InGaS2 in C2/c by r2SCAN -> shortest distance between two atoms 2.284 Å
CuZrF6 (copper(II) hexafluorozirconate) in C2/m by r2SCAN -> shortest distance between two atoms 1.916 Å
Al2B2N3As in Cm by r2SCAN -> shortest distance between two atoms 1.456 Å
Sc2Te3 (scandium sesquitelluride) in C2/c by HSE06 -> shortest distance between two atoms 2.887 Å
Sc3TaNb2C6 in C2/m by r2SCAN -> shortest distance between two atoms 2.221 Å
Ca2BiF in P21/c by HSE06 -> shortest distance between two atoms 2.288 Å
Au8Al in C2/m by PBEsol -> shortest distance between two atoms 2.788 Å
Ag2Te2Se in C2/m by PBEsol -> shortest distance between two atoms 2.722 Å
Fe5Pd7 in C2/m by r2SCAN -> shortest distance between two atoms 2.544 Å
Sc8C2N3 in C2/m by r2SCAN -> shortest distance between two atoms 2.203 Å
(010) V2Rh3 surface in Immm, film thickness 3.6 Å by PBEsol (remark: doubtful: the cells may differ in a second way, such as a distortion that only some of them made, so their differences needn't come from the stated change) -> shortest distance between two atoms 2.215 Å
CdGa2GeO6 in C2/c by r2SCAN -> shortest distance between two atoms 1.749 Å
Pt2AgB in P21/m by r2SCAN -> shortest distance between two atoms 2.177 Å
Tl5Cl3Br2 in C2/m by HSE06 -> shortest distance between two atoms 3.070 Å
W5Mo in C2/m by r2SCAN -> shortest distance between two atoms 2.739 Å
Au3Ag4Sn2 in C2/m by r2SCAN -> shortest distance between two atoms 2.918 Å
Mo5Ag in P2/m by r2SCAN -> shortest distance between two atoms 2.673 Å
Pd2InSb in P21/c by r2SCAN -> shortest distance between two atoms 2.651 Å
RbCrI3 in C2/m by r2SCAN -> shortest distance between two atoms 2.756 Å
BaAgI3 in C2/m by HSE06 -> shortest distance between two atoms 2.827 Å
Pd2Au2Ag3 in C2/m by r2SCAN -> shortest distance between two atoms 2.804 Å
La2Fe2Al2C in C2/m by r2SCAN -> shortest distance between two atoms 1.766 Å
Sr2InSn in P21/m by r2SCAN -> shortest distance between two atoms 2.965 Å
La3Pt2Si4 in C2/m by r2SCAN -> shortest distance between two atoms 2.394 Å
Ag7In3 in C2/m by r2SCAN -> shortest distance between two atoms 2.896 Å
Hf4ZrC2N3 in C2/m by r2SCAN -> shortest distance between two atoms 2.238 Å
HfNb3C2N2 in Cm by r2SCAN -> shortest distance between two atoms 2.197 Å
V4Cr3 in Cm by r2SCAN -> shortest distance between two atoms 2.460 Å
LiAg3Ru2O6 in C2/m by r2SCAN -> shortest distance between two atoms 1.994 Å
monoclinic LaTaO4 in P21/c by PBEsol -> shortest distance between two atoms 1.924 Å
Au3Cu2 in C2/m by r2SCAN -> shortest distance between two atoms 2.658 Å
Y2Pt6Si in C2/m by r2SCAN -> shortest distance between two atoms 2.388 Å